First-principles data

When a neutral Mo-on-Al antisite (site 5 of 5) in Mo2NiAl9 (space group P1) (36-atom cell) is calculated with optB86b-vdW, the density of states within about 0.4 eV of the Fermi level is 0.488 states/eV per atom.

We ran DFT (r2SCAN) on Co3PtAl4 (space group P4/mmm) and found that its density of states within about 0.4 eV of the Fermi level is 0.453 states/eV per atom.

We ran hybrid DFT (HSE06) on a tungsten-on-titanium substitution (site 4 of 5) in monoclinic Ti₅VC₂N₄ (space group Cm) (1 in 15) and found that its density of states within about 0.4 eV of the Fermi level is 0.291 states/eV per atom.

When a neutral zinc monovacancy (site 3 of 3) in tetragonal ScAu₄Zn₃ (space group P4/mmm) (32-atom cell) is calculated with WC, the density of states within about 0.4 eV of the Fermi level is 0.378 states/eV per atom.

We ran DFT (r2SCAN) on a neutral Co vacancy (14-fold site) in RuCo2Ni3Al6 (space group I4mm) (24-atom cell) and found that its density of states within about 0.4 eV of the Fermi level is 0.307 states/eV per atom, its spin polarisation near the Fermi level is -0.66 %, its net spin moment of the cell is 3.652 μB and its largest spin moment on one atom is 1.192 μB.

When a magnesium-on-tantalum substitution in 2H-TaS₂ (space group P6₃/mmc) (1 in 8) is calculated with r2SCAN-L (remark: doubtful: the cells may differ in a second way, such as a distortion that only some of them made, so their differences needn't come from the stated change), the density of states within about 0.4 eV of the Fermi level is 0.528 states/eV per atom.

When 1T-ZrTe₂ (space group P3̄m1) is calculated with TASK, the density of states within about 0.4 eV of the Fermi level is 0.161 states/eV per atom.

When Br substituting for Te in LaYBiTe (space group R3m) (1 in 7) is calculated with optB88-vdW, the density of states within about 0.4 eV of the Fermi level is 0.556 states/eV per atom.

When a neutral copper-on-palladium antisite in orthorhombic La₅PdCu₂ (space group Fmmm) (32-atom cell) is calculated with SG4, the density of states within about 0.4 eV of the Fermi level is 1.273 states/eV per atom.

We ran DFT (r2SCAN) on monoclinic ordered Ge₁.₅Si₂.₅C₃ (space group Cm) and found that its density of states within about 0.4 eV of the Fermi level is 0.109 states/eV per atom.

When rhombohedral YSc₂Pd₄Zn (space group R3̄m) is calculated with optB88-vdW, the density of states within about 0.4 eV of the Fermi level is 0.629 states/eV per atom.

We ran DFT (r2SCAN) on a neutral arsenic monovacancy (site 3 of 3) in tetragonal Ca₂Pd₃AuAs₄ (space group P4̄m2) (40-atom cell) and found that its density of states within about 0.4 eV of the Fermi level is 0.409 states/eV per atom.

We ran DFT (r2SCAN) on a neutral iron monovacancy in tetragonal EuFe₄Al₈ (space group I4/mmm) (26-atom cell) and found that its density of states within about 0.4 eV of the Fermi level is 0.788 states/eV per atom, its spin polarisation near the Fermi level is 18.20 %, its net spin moment of the cell is 28.12 μB and its largest spin moment on one atom is 6.717 μB.

When Mg14CrGa (space group P-6m2) is calculated with DFT (LDA), the density of states within about 0.4 eV of the Fermi level is 0.360 states/eV per atom, the spin polarisation near the Fermi level is -7.68 % and the largest spin moment on one atom is 4.302 μB.

We ran hybrid DFT (HSE06) on a neutral oxygen monovacancy (1-fold site) in trigonal SrFeCr₂O₈ (space group P3̄m1) (36-atom cell) and found that its density of states within about 0.4 eV of the Fermi level is 0.121 states/eV per atom, its spin polarisation near the Fermi level is -71.88 %, its net spin moment of the cell is 16 μB and its largest spin moment on one atom is 4.078 μB.

We ran DFT (PBEsol) on an oxygen-on-carbon substitution in monoclinic Si₅C (space group P2/m) (1 in 4) and found that its density of states within about 0.4 eV of the Fermi level is 0.116 states/eV per atom.